Simulation summary

| Crystal | Space group | Case | Theory | Remark | ΔEf [eV] |
|---|---|---|---|---|---|
| InAl2AsSb2 | P1 | neutral O interstitial, 48-atom cell, from the pure elements | LDA | doubtful: it includes the strain energy of another functional's geometry | -2.5 |